Computed values

Within GW (G0W0 from HSE06), SiC2N4 (Pn-3m) (remark: doubtful: the step to a band edge, which was taken from another method's bands, may not hold here) is found to have a calculated lowest direct bandgap of 6.719 eV. Within r2SCAN+D4, Kr (Im-3m) is found to have a calculated lowest direct bandgap of 8.038 eV. In the lab, Kr (solid, Fm-3m) shows a band gap of 11.7 eV.